DFT results

Y$_{3}$SnSb$_{4}$ (yttrium tin antimonide) (#221) by hybrid DFT (HSE06) (remark: doubtful: it includes the strain energy of another functional's geometry) -> alloy formation enthalpy from the Fm$\bar{3}$m parent compounds SnSb and YSb 64.51 meV/atom